DFT results

Ti6GaSn (space group P-3m1) was studied in PBE, where its net magnetic moment μ equals 0.00 μB/atom.